Computed values

PBEsol (partly with r²SCAN force constants) + T-matrix and Boltzmann transport gives titanium substituting for boron (Ti_B) in c-BAs (defect charge -1, 2S = 2, off-center Ti (vacancy-interstitial-like geometry), n_def = 1×10²⁰ cm⁻³, phonon-carrier scattering not included) (remark: the same calculation in r2SCAN missed its lab check on dopants that give free carriers; leaves out scattering by the defect's spin or reorientation; from a small supercell, whose images affect the defect strongly; sensitive to a small gap between the defect's levels) a LTC at room temperature with the defect modelled solely by its mass difference ΔM of 394 W/m·K and a phonon thermal conductivity at room temperature with defect-induced force-constant changes but no mass difference of 93.7 W/m·K. ωB97X-D3(BJ) predicts that the transition state of the gas-phase ligand metathesis of HfI4 with TiCl4 yielding HfClI3 and TiCl3I (spin multiplicity 1, reaction step 1/2) has a magnitude of ν_imag of 26 cm^-1 and a Hirshfeld charge of the first reactant fragment of -0.02 e. HSE06 gives Sn on Si's site next to a vacancy of Si in alpha-quartz SiO2 (P3221) (net spin 0 μB at charge -2 and 1 μB at charge -3) (remark: the same atoms are lower as another defect; it has rearranged away from the named sites; one charge is never the lowest (negative U); an unsure charge correction) a total mass-weighted distortion ΔQ (-2/-3) of 10.36 amu^½ Å and a max. atomic displacement, -2/-3 of 1.21 Å. r²SCAN ΔSCF on r²SCAN+rVV10 geometries gives a Cl atom (bonded to 2 Ga of the surface) of reacted SiMe3Cl (split into C3H9Si (on F) and Cl (on Ga)) on fluorinated β-phase Ga2O3(010) with terminal and bridging F densities of 2.9 and 8.7 per nm² (at a coverage of 0.73/nm²) (remark: its lab check passed, but had no case like this; the surface is metastable, as it has a lower form; other products may be lower) a BE(Cl 2p3/2) relative to E_vac of the surface prior to adsorption (single-line experimental calibration) of 206.63 eV. rev-vdW-DF2 gives the surface reaction CHCCHO(ads) + O(ads) → CHCCO(ads) + OH(ads) on Rh(100) (remark: this method missed its lab check) an activation energy Ea (reference: reactants adsorbed separately) of 1.20 eV. G0W0@ωB97X-D3(BJ)//ωB97X-D3(BJ) gives gaseous Ta(SH)2 (name: bis(sulfanyl)tantalum) (remark: not checked against measurements; a ground state's spin is unsure) an IE of occupied level 1, numbered from the top with degenerate levels merged of 7.2 eV, an IE of occupied level 2, numbered from the top with degenerate levels merged of 7.8 eV, an IE of occupied level 3, numbered from the top with degenerate levels merged of 7.8 eV, an IE of occupied level 4, numbered from the top with degenerate levels merged of 10.3 eV, an IE of occupied level 5, numbered from the top with degenerate levels merged of 10.7 eV and an IE of occupied level 6, numbered from the top with degenerate levels merged of 10.8 eV. r²SCAN predicts that an O atom (bonded to 3 In; 1.58 Å from the defect) at interstitial H (charge -1; as a hydroxyl; nearest metals In at 2.4 Å, In at 2.5 Å, In at 2.7 Å, In at 2.9 Å and In at 2.9 Å) in amorphous In2O3 (remark: not checked against measurements; a learned potential made the glass; it may ionize in a larger cell; metals trap two of the electrons, and in HSE06 such forms are almost never as stable as charge +1; includes a lasting rearrangement of the glass; without the cell's charged background, about 0.2 eV higher per unit of positive charge; with the core hole its sign may differ) has an initial-state O 1s core-level binding energy shift relative to the O average in the defect-free film of -0.04 eV and an initial-state O 1s core-level binding energy shift relative to the same atom in the defect-free structure of 0.19 eV. harmonic transition-state theory on r²SCAN+rVV10//rev-vdW-DF2 gives the reaction Co(CH2CHCH2)(CO)3* → Co(CH2CHCH2)(CO)2* + CO* on Si-terminated CoSi2(111) precovered with 5.4 CH3 per nm² (1.49 nm² cell) (remark: the same calculation in rev-vdW-DF2 missed its lab check on clean surfaces' barriers; the surface itself rearranges; only an estimate, as no saddle converged; may be too fast, as any rise to the separated fragments isn't counted) a 200 °C forward rate constant, log10(k/s⁻¹) of 2.3, a 300 °C forward rate constant, log10(k/s⁻¹) of 4.2 and a 400 °C forward rate constant, log10(k/s⁻¹) of 5.6. LAK on r²SCAN geometries gives an O atom (bonded to 2 In and 1 Ga; 3.89 Å from the defect) at an O vacancy holding one H (charge +1; as H on metal; the missing O was bonded to 1 In and 2 Ga; nearest metals Ga at 1.9 Å, Ga at 2.5 Å, In at 2.6 Å, In at 2.9 Å and Ga at 3.6 Å) in indium gallium oxide (amorphous, 2 In per 1 Ga) (remark: such values missed their lab check; a learned potential made the glass) a nuclear quadrupole coupling constant C_Q of ¹⁷O of 5.04 MHz. RPBE predicts that magnesium segregated at the Ru(0001)∥N-terminated WC-type TaN(0001) coincidence interface (solute coverage 1 atom per 1.01 nm², 16:13 coincidence cell, 13.9° rotation, TaN strained 2.2% and 2.2%) (remark: not checked against measurements; an idealized interface, with no sites tried inside the TaN) has a solute binding energy at the most stable site relative to a substitutional site in bulk Ru, negative if bound of -2.06 eV. detailed balance with unit sticking on RPBE//rev-vdW-DF2 predicts that I atom adsorbed on the Al-terminated Ni2Al3(10-11) surface (remark: the same calculation in rev-vdW-DF2 missed its lab check on binding energies) has a log10(kd/s⁻¹) for desorption at 200 °C of -17.1, a log10(kd/s⁻¹) for desorption at 300 °C of -11.7 and a log10(kd/s⁻¹) for desorption at 400 °C of -7.9. r²SCAN molecular dynamics predicts that the recoil ejection of Cl from the surface of reconstructed OH-terminated amorphous InGaZnO4 surface with 0.9 HCl/nm² added (outermost Cl coordinated to 1 In of the surface, kicked straight out along the normal, lateral cell area 1.16 nm², 0 K) (remark: not checked against measurements; it probably comes clear as an ion, and the cost of making it neutral is counted; a learned potential made the glass; from the kinematics of one elastic head-on hit from behind, so not a sputtering threshold) has a minimum incident He ion energy to reach the recoil threshold of 12.9 eV, a minimum incident Ne ion energy to reach the recoil threshold of 5.11 eV, a minimum incident Ar ion energy to reach the recoil threshold of 4.74 eV, a minimum incident Kr ion energy to reach the recoil threshold of 5.65 eV, a minimum incident Xe ion energy to reach the recoil threshold of 7.05 eV and an electron energy Ee required to produce the threshold recoil in a head-on elastic collision of 71.3 keV. rev-vdW-DF2 gives the band of the N-H stretch of NH bonded to three Hf (one mode per cell) at the reacting site after the step N-H* + HfCl4 → N-HfCl3* + HCl on aminated monoclinic HfO2(001), with 3.8 bridging NH2 and 3.8 bridging OH per nm² (1.1 nm² cell) (remark: the product may have lower forms) a d_avg of the bonds involved in the stretching mode of 1.026 Å. LC-ωPBE-D3(BJ)/SMD//B3LYP-D4 predicts that Sn(OH)3–OSn(OH)3 + H2O (aqueous Sn–O cleavage, SnO2 cluster model) (hydrolysis in pure water, 3 additional explicit water molecules) (remark: this method missed its lab check; the change with temperature is unreliable; the metal has fewer neighbors than in many solids, so may react far more easily than its film; the metal may hold too few waters; ωB97M-V's barriers on metals are below measured ones; forms with a further bridge, which can be much lower, were left out) has a log10 of the Eyring rate constant per bond (s⁻¹) in pure water at 80 °C of 5.6 and a log10 of the Eyring rate constant per bond (s⁻¹) in pure water at 160 °C of 6.8. rev-vdW-DF2 with spin-orbit coupling gives a parallel bilayer of GaSe-type AlSe on HfSe2 in AbC BccB stacking (sites lettered from the bottom, anions in capitals, strained to a common lattice) (remark: not checked against measurements) an absolute Γ-point VBM position (referenced to the vacuum above) of -5.472 eV, a layer-resolved VBM weight (layer 1, numbered bottom to top) of 100 %, a layer-resolved VBM weight (layer 2, numbered bottom to top) of 0.00 %, an E_CBM(M) − E_vac (top side) of -5.133 eV, a CBM weight on layer 1 from the bottom of 100 % and a CBM weight on layer 2 from the bottom of 0.00 %. r²SCAN + harmonic transition-state theory gives a Ge dangling bond (backed by two Si and one Ge) near the interface of SiO2 on relaxed Si0.5Ge0.5(001) (0.5 Å into the Si0.5Ge0.5 from interface 2, total charge 0, reaction: Ge-H + HF → Ge-F + H2) (remark: one path at one site in one model; only H's modes are counted; no tunnelling; not checked against measurements) a kf,H/kf,D at 125 °C of 3.2 and a kf,H/kf,D at 400 °C of 2.1. optB88-vdW//rev-vdW-DF2 gives the reaction CH3CH2OH* → CH3CHOH* + H* on Ru(0001) precovered with 5.9 CH3 per nm² (1.02 nm² cell) (remark: the same calculation in rev-vdW-DF2 missed its lab check on clean surfaces' barriers; it binds differently on the clean surface) a transition-state energy relative to that on the clean surface, both referenced to the gas phase of 0.39 eV. r²SCAN molecular dynamics gives a recoiling S atom in WS2 (2H, bonded to 3 W, 150 atoms at 0 K, r2SCAN+rVV10 lattice, kick [-1 0.24 0.76 0.03], 38° off bond, 0.9 Å impact parameter with the S atom 3.0 Å ahead, one run after a 20.6 eV kick) a kinetic energy of the primary knock-on atom at 443.43 fs of 0.62 eV. LAK on r²SCAN geometries predicts that an O atom (bonded to 2 In and 1 Zn; to 2 In, 1 Ga and 1 Zn without the defect; 3.42 Å from the defect) at interstitial H (charge -1; as a hydroxyl; nearest metals In at 2.6 Å, In at 2.7 Å, Ga at 2.7 Å, In at 2.8 Å and In at 3.0 Å) in amorphous mixed oxide of indium, gallium and zinc in the atomic proportions 2:1:2 (remark: such values missed their lab check; a learned potential made the glass; it may ionize in a larger cell; metals trap two of the electrons, and in HSE06 such forms are almost never as stable as charge +1; includes a lasting rearrangement of the glass) has a nuclear quadrupole coupling constant C_Q of ¹⁷O of 4.18 MHz. r²SCAN+rVV10 gives SrTiO3 in the perovskite structure with 2 Na and 2 Nb substituting for Sr and Ti, respectively, per 8 f.u. (single SQS, zero stress, space group P1, pseudocubic axes with a ≤ b ≤ c) (remark: not checked against measurements; functionals give different space groups; omits the quantum motion that keeps real SrTiO3 non-polar; includes local shifts around the defects) a site-averaged Ti polar displacement δa of 0.046 Å, an average polar displacement of Ti along b of 0.095 Å and a c component of the average Ti polar displacement of 0.069 Å. detailed balance with unit sticking on rev-vdW-DF2 gives SiF2I2 adsorbed on Ni/Si-terminated NiSi(010) (axes b < a < c) (remark: this method missed its lab check on binding energies) a log10(kd/s⁻¹) for desorption at 200 °C of 10.7, a log10(kd/s⁻¹) for desorption at 300 °C of 11.7 and a log10(kd/s⁻¹) for desorption at 400 °C of 12.3. HSE06 predicts that vanadium substituting for lanthanum in hexagonal La2O3 (No. 164) (M_tot = 0 μ_B at q = +2, M_tot = 1 μ_B at q = +1) has a double donor level (2+/+) above Ev of 2.51 eV and a double donor level (2+/+) below Ec of 2.72 eV. r²SCAN predicts that polar orthorhombic (Pca21) Hf0.5Zr0.5O2 with Si on 3.12% of the cation sites and Ce on 3.12% of the cation sites (stress-free, one quasi-random Hf15Zr15SiCeO64 cell) has a direction-averaged clamped-strain static permittivity of 24.4, a static dielectric constant for E ∥ a (long axis), clamped cell of 21.2, a constant-strain static dielectric constant, b-axis component of 25.8 and a static relative permittivity εr along the polar c-axis at constant strain of 26.2. transition-state theory on r²SCAN+rVV10 with RPBE's prefactor gives a single Ni adatom at a close-packed step of fcc Co(100) (remark: this method missed its lab check on barriers) a k_edge per path for hopping along the step foot (T = 25 °C) of 5e+06 s⁻¹, a k_edge per path for hopping along the step foot (T = 100 °C) of 7.6e+07 s⁻¹, a k_edge per path for hopping along the step foot (T = 250 °C) of 1.7e+09 s⁻¹ and a k_edge per path for hopping along the step foot (T = 400 °C) of 9.6e+09 s⁻¹. one-shot HSE06 on r²SCAN+rVV10 orbitals and geometries predicts that a free-standing 6-cation-layer (0001) slab of hexagonal P-3m1 La2O3 (bare (2×2) cell, 1 Al_La per 53 Å², dopants in the cation layer beneath the outermost one, indexed on a 3.9 × 3.9 × 6.1 Å cell) (remark: not checked against measurements; the k-mesh can miss a band edge) has an IE (dopant-side face) of 6.43 eV, an IP (far surface) of 5.82 eV, an electron affinity of the surface near the dopants of 1.55 eV, a depth of the conduction band minimum below the vacuum level of the far face of 0.93 eV and a theoretical band gap (counting any surface states) of 4.89 eV. LDA predicts that tetragonal (P42/nmc) HfO2 with Ca on 6.25% of the cation sites and compensating vacancies on 3.12% of the O sites (clamped to the polar phase's (111) plane at -2% biaxial strain, in its own lowest orientation, one quasi-random Hf30Ca2O62 cell) (remark: the same calculation in r2SCAN+rVV10 missed its lab check; the tetragonal cell is distorted, and is tetragonal only on average) has an energy referenced to the polar Pca21 film of -42.8 meV per formula unit. transition-state theory on RPBE with r²SCAN+rVV10's prefactor predicts that one adsorbed P atom on an Ag(111) substrate (remark: the same calculation in r2SCAN+rVV10 missed its lab check on barriers; only a scale, as the barrier is under 3 kT) has a jump rate per path along the easiest diffusion direction at 250 °C of 3.8e+11 s⁻¹ and a jump rate per path along the easiest diffusion direction at 400 °C of 6.5e+11 s⁻¹. HSE06 on r²SCAN geometries predicts that a Zn atom (bonded to 4 O; to 5 O without the defect; 3.79 Å from the defect) at an O vacancy (charge +2; the missing O was bonded to 1 Ga and 2 Zn; nearest metals Zn at 1.9 Å, Ga at 2.4 Å, Zn at 2.4 Å, Ga at 2.7 Å and Zn at 2.8 Å) in gallium zinc oxide (amorphous, 1 Ga per 1 Zn) (remark: such values missed their lab check; a learned potential made the glass) has a QCC C_Q for Zn-67 of 38.3 MHz. HISS predicts that the indium-gallium pair (In_Ge–Ga_Ge) in diamond-cubic Ge (No. 227) (M_tot = 0 μ_B at q = 0, M_tot = 1 μ_B at q = -1) (remark: the pair isn't bound at some charges; such values missed their lab check) has a classical (Franck-Condon) emission energy for radiative electron capture at charge 0 of 0.57 eV, a vertical photoionisation energy for electron release from charge state -1 of 0.97 eV, a vertical emission energy for radiative hole capture at charge state -1 of 0.09 eV and a vertical absorption energy for exciting a valence band electron to the defect at charge 0 of 0.49 eV. r²SCAN+rVV10 with HSE06 band edges gives interstitial Pt in rhombohedral Bi2Se3 (R-3m) (in the growth that favours it most, with chemical potentials relative to the elements of -0.33 eV for Pt) (remark: a lower state may be missing; not checked against measurements) an energy of formation for net charge +4 with the electron chemical potential at the VBM of 0.35 eV, an energy of formation for net charge +3 with the electron chemical potential at the VBM of 0.45 eV, an energy of formation for net charge +2 with the electron chemical potential at the VBM of 0.67 eV, an energy of formation for net charge +1 with the electron chemical potential at the VBM of 1.13 eV, an energy of formation for net charge 0 with the electron chemical potential at the VBM of 1.35 eV and a midgap formation energy of 1.35 eV. r²SCAN ΔSCF on r²SCAN+rVV10 geometries predicts that a surface O atom (bonded to Ti; accepting 2 H bonds from O; 0.2 Å below the adsorbate-free surface's top heavy atom) beside reacted 1,3-dimethylimidazol-2-ylidene (turned into C5H9N2 (with H from the slab, with no bond to the surface)) on hydroxylated anatase TiO2(001) at a terminal OH coverage of 4.7 nm⁻² (at a coverage of 0.78/nm²) (remark: the real surface's full reconstruction is left out; other products may be lower) has a BE(O 1s) relative to E_vac of the surface prior to adsorption (single-line experimental calibration) of 535.08 eV, an oxygen 1s core-electron binding energy shift (ΔCEBE) from the same level in the substrate of -0.57 eV, an initial-state contribution to the O 1s core-level shift relative to the substrate peak of -0.84 eV and a final-state (screening) contribution to the O 1s binding energy shift from the substrate line of 0.27 eV. TASK predicts that B_Si near the nitrided SiO2/4H-SiC(11-20) interface (distance 1.9 Å from interface 1 into 4H-SiC) (remark: one site in one model; the same calculation in HSE06 missed its lab check) has a (0/-1) charge transition level above the VBM of 4H-SiC of 0.35 eV.